First-principles data

We ran DFT-HSE06 on an ultrathin sheet of Ge2S5SbSc and found that its calculated band gap is 1.19 eV. When KLaO6Ru2 (I-42m, #121) (+1.5% biaxial strain in the (001) plane) is calculated with DFT-HSE06, the calculated band gap is 0.00 eV. When AsBIn2P2 (Imm2, #44) is calculated with DFT-PBE, the calculated band gap is 0.30 eV. We ran GFN1-xTB (tight binding) on C3Si (P-4m2, #115) and found that its calculated band gap is 1.99 eV.